Calculated properties

CrB-type YGe (Cmcm, no. 63), +0.8% biaxial strain in the (001) plane by rSCAN → N(E) within ~0.2 eV of EF 0.451 states/eV per atom, avg. Fermi velocity vF 5.014 10⁵ m/s, strain energy per atom 1.648 meV atom⁻¹, mean biaxial stress (tension positive) 1.422 GPa
rhombohedral SnAuAg (R3̄m, no. 166) by r²SCAN-L → N(E) within ~0.2 eV of EF 0.325 states/eV per atom, relative energy E_rel (reference: F4̄3m structure) 21.00 meV atom⁻¹
trigonal Ga₂PSb (P3m1, no. 156), +1% uniaxial strain along [1-100], other dimensions held by DFT-r2SCAN → N(E) within ~0.2 eV of EF 0.026 states/eV per atom, strain energy per atom 0.927 meV atom⁻¹, uniaxial stress σ (positive in tension) 1.199 GPa
cubic ScGd₃O (Pm3̄m, no. 221), +2.4% biaxial strain in the (001) plane, other dimensions held by PBEsol+SOC (remark: not the ground state) → N(E) within ~0.2 eV of EF 1.185 states/eV per atom, largest local spin magnetic moment μ_spin 6.829 μ_B, largest magnitude of the atomic orbital moment μL 0.060 μ_B
trigonal AlGa₂N₂P (P3m1, no. 156) by HSEsol → N(E) within ~0.2 eV of EF 0.044 states/eV per atom
hexagonal SnPt₅ (P6̄2m, no. 189) by DFT-r2SCAN → N(E) within ~0.2 eV of EF 0.729 states/eV per atom
tetragonal Ag₂RhTi (I4/mmm, no. 139), at 1.5 GPa by DFT (LDA) → N(E) within ~0.2 eV of EF 0.410 states/eV per atom, avg. Fermi velocity vF 4.144 10⁵ m/s
tetragonal Cr₅Ta₃ (P4/mmm, no. 123) by DFT (LDA) → N(E) within ~0.2 eV of EF 0.624 states/eV per atom